PET-MAD-S 1.6 (machine-learned potential) predicts that the scandium thallium indium sulfide Sc$_{3}$Tl$_{2}$InS$_{6}$ in C2/m has a bulk modulus of 47 GPa.
DFT-PBEsol predicts that the potassium lithium magnesium selenide KLiMgSe$_{2}$ in I$\bar{4}$m2 has a bulk modulus of 24 GPa.
Stillinger-Weber (force field) predicts that ordered Zn$_{0.75}$Hg$_{0.25}$S$_{0.25}$Se$_{0.5}$Te$_{0.25}$ in Pmm2 has a bulk modulus of 72 GPa.
DFT-PBEsol gives the yttrium lutetium aluminum oxide Y$_{2}$LuAlO$_{6}$ in R$\bar{3}$ a bulk modulus of 144 GPa.